We ran DFT (r2SCAN) on the Sn₂InPd₂Au (10-10) surface (#164) (15.9 Å film) and found that its D(E) averaged from about 0.2 eV below to about 0.2 eV above EF is 0.449 states/eV per atom.
We ran hybrid DFT (HSE06) on RuB (Immm) and found that its D(E) averaged from about 0.2 eV below to about 0.2 eV above EF is 0.235 states/eV per atom and its average band velocity magnitude at EF is 7.855 10⁵ m/s.
We ran DFT (PBEsol) on the cobalt pyrovanadate (010) surface (#12) (8.5 Å film) and found that its D(E) averaged from about 0.2 eV below to about 0.2 eV above EF is 0.592 states/eV per atom, its near-EF spin polarization is -99.97 % and its maximum atom-resolved spin moment is 2.455 μB.
When the C14 Ir₂Mg (10-10) surface (13.4 Å film) is calculated with optPBE-vdW, the D(E) averaged from about 0.2 eV below to about 0.2 eV above EF is 0.849 states/eV per atom.
When the (100) surface of CaZnGa3 (I-4m2) (6.2 Å film) is calculated with DFT (PBEsol) (remark: doubtful), the D(E) averaged from about 0.2 eV below to about 0.2 eV above EF is 0.530 states/eV per atom.
When CrLaOSe₂ (#12) is calculated with DFT (r2SCAN), the D(E) averaged from about 0.2 eV below to about 0.2 eV above EF is 0.072 states/eV per atom, the near-EF spin polarization is 62.01 % and the maximum atom-resolved spin moment is 3.041 μB.
When the (001) surface of marcasite-type NiSe2 (Pnnm) (9.1 Å film) is calculated with DFT-LDA, the D(E) averaged from about 0.2 eV below to about 0.2 eV above EF is 0.716 states/eV per atom.
When SnZr₄PN₂ (#187) is calculated with DFT (PBEsol), the D(E) averaged from about 0.2 eV below to about 0.2 eV above EF is 0.334 states/eV per atom, the arithmetic mean of the Voigt and Reuss shear moduli is 95.59 GPa, the VRH Young's modulus is 241.4 GPa, the elastic constant C11 is 268.5 GPa, the elastic constant C12 is 108.8 GPa and the elastic constant C13 is 118.2 GPa.
When the NbTa₄ (001) surface (#87) (11.5 Å film) is calculated with r2SCAN+SOC, the D(E) averaged from about 0.2 eV below to about 0.2 eV above EF is 1.010 states/eV per atom.
When Hg₂Ca (#191) is calculated with BLYP, the D(E) averaged from about 0.2 eV below to about 0.2 eV above EF is 0.499 states/eV per atom and the average band velocity magnitude at EF is 6.100 10⁵ m/s.
When Ir₅Ta (#65) is calculated with DFT (r2SCAN), the D(E) averaged from about 0.2 eV below to about 0.2 eV above EF is 0.554 states/eV per atom.
We ran HISS on the (100) surface of TaRuRhGa (I-4m2) (10.3 Å film) and found that its D(E) averaged from about 0.2 eV below to about 0.2 eV above EF is 0.374 states/eV per atom.